Calculated properties

With r²SCAN, we obtain for rock-salt TiN (space group Fm-3m) a mean interband ε2 from 800 to 2500 nm of 8.3.